non-crystalline InGaZnO4 formed by cooling at 270 kelvin per picosecond, O atom (neighbours Ga at 1.85 Å (which has 3 O), Zn at 1.94 Å (4 O), In at 2.19 Å (6 O), Zn at 2.34 Å (4 O); 2.92 Å from the defect) at an O vacancy (charge +1; the missing O was bonded to 2 Ga and 1 Zn; nearest metals Ga at 1.8 Å, Ga at 2.0 Å, Zn at 2.5 Å, Zn at 3.1 Å and In at 3.3 Å); HSE06 on r2SCAN geometries (remark: a learned potential made the glass; this form is never the stable one in HSE06); s-orbital spin population in the atom's PAW sphere: 0.003 electrons; p component of the local spin magnetization in the PAW sphere: 0.035 electrons
amorphous In-Ga-Zn oxide (In:Ga:Zn = 2:1:2), O atom (neighbours Ga at 1.87 Å (which has 3 O), Zn at 2.06 Å (4 O), In at 2.17 Å (5 O), Zn at 2.24 Å (4 O); 3.23 Å from the defect) at an O vacancy (charge +1; the missing O was bonded to 2 Ga and 1 Zn; nearest metals Ga at 1.6 Å, Zn at 2.2 Å, Ga at 2.7 Å, Zn at 2.9 Å and Ga at 3.4 Å); LAK on r2SCAN geometries (remark: a learned potential made the glass; this form is never the stable one in HSE06); s-orbital spin population in the atom's PAW sphere: 0.003 electrons; p component of the local spin magnetization in the PAW sphere: 0.050 electrons
amorphous In-Ga-Zn-O (In:Ga:Zn = 1:2:1), In atom (neighbours O at 2.12, 2.15, 2.21, 2.22, 2.27 and 2.27 Å; nearest metal Ga at 2.99 Å; 4.83 Å from the defect) at an O vacancy (charge +1; the missing O was bonded to 2 Ga and 1 Zn; nearest metals Ga at 1.6 Å, Zn at 2.6 Å, Ga at 2.7 Å, Ga at 2.9 Å and Ga at 3.1 Å); HSE06 on r2SCAN geometries (remark: a learned potential made the glass; this form is never the stable one in HSE06); s-orbital spin population in the atom's PAW sphere: 0.002 electrons; p component of the local spin magnetization in the PAW sphere: 0.001 electrons; local d spin magnetization in the PAW sphere: 0.001 electrons
amorphous In-Ga-Zn-O (In:Ga:Zn = 3:2:1), In atom (neighbours O at 2.08, 2.15, 2.21, 2.21 and 2.26 Å; nearest metal Zn at 3.33 Å; 5.16 Å from the defect) at an O vacancy (charge +1; the missing O was bonded to 2 In, 1 Ga and 1 Zn; nearest metals Ga at 2.0 Å, Zn at 2.5 Å, In at 2.7 Å, In at 3.1 Å and In at 3.6 Å); HSE06 on r2SCAN geometries (remark: a learned potential made the glass; it may ionize in a larger cell; this form is never the stable one in HSE06); s-orbital spin population in the atom's PAW sphere: 0.011 electrons; p component of the local spin magnetization in the PAW sphere: 0.005 electrons; local d spin magnetization in the PAW sphere: 0.001 electrons
a-In-Ga-O (cation ratio In:Ga = 1:2), In atom (neighbours O at 2.08, 2.13, 2.17, 2.18, 2.25 and 2.36 Å; nearest metal Ga at 2.98 Å; 6.02 Å from the defect) at an O vacancy holding one H (charge 0; as H on metal; the missing O was bonded to 2 In and 1 Ga; nearest metals Ga at 1.6 Å, In at 2.2 Å, In at 2.7 Å, Ga at 3.1 Å and Ga at 3.4 Å); LAK on r2SCAN geometries (remark: a learned potential made the glass; this form is never the stable one in HSE06); s-orbital spin population in the atom's PAW sphere: 0.009 electrons; p component of the local spin magnetization in the PAW sphere: 0.006 electrons; local d spin magnetization in the PAW sphere: 0.002 electrons
amorphous Ga2O3, Ga atom (neighbours O at 1.85, 1.87 and 1.89 Å; nearest metal Ga at 2.86 Å; 1.81 Å from the defect) with the most spin in its sphere at an O vacancy holding one H (charge 0; as H on metal; the missing O was bonded to 3 Ga; nearest metals Ga at 1.7 Å, Ga at 1.8 Å, Ga at 2.1 Å, Ga at 3.4 Å and Ga at 3.4 Å); HSE06 on r2SCAN geometries (remark: a learned potential made the glass; this form is never the stable one in HSE06); s-orbital spin population in the atom's PAW sphere: 0.130 electrons; p component of the local spin magnetization in the PAW sphere: 0.117 electrons; local d spin magnetization in the PAW sphere: 0.006 electrons
amorphous Ga-Zn oxide (Ga:Zn = 1:2), Zn atom (neighbours O at 1.90, 1.97, 2.01 and 2.07 Å; nearest metal Ga at 2.74 Å; 2.32 Å from the defect) at interstitial H (charge 0; as H on metal; nearest metals Zn at 1.8 Å, Zn at 2.3 Å, Zn at 2.4 Å, Ga at 2.7 Å and Ga at 2.8 Å); LAK on r2SCAN geometries (remark: a learned potential made the glass; the structure isn't a minimum in HSE06; this form is never the stable one in HSE06); s-orbital spin population in the atom's PAW sphere: -0.003 electrons; p component of the local spin magnetization in the PAW sphere: -0.002 electrons; local d spin magnetization in the PAW sphere: 0.007 electrons
a-In-Zn-O (cation ratio In:Zn = 2:1), O atom (neighbours In at 2.13 Å (which has 6 O), In at 2.13 Å (4 O), In at 2.14 Å (6 O), In at 2.31 Å (6 O); 3.58 Å from the defect) at an O vacancy (charge +1; the missing O was bonded to 4 In; nearest metals In at 2.0 Å, In at 2.3 Å, In at 2.4 Å, In at 2.8 Å and Zn at 3.7 Å); HSE06 on r2SCAN geometries (remark: a learned potential made the glass; the structure isn't a minimum in HSE06; it may ionize in a larger cell; this form is never the stable one in HSE06); s-orbital spin population in the atom's PAW sphere: 0.005 electrons; p component of the local spin magnetization in the PAW sphere: 0.032 electrons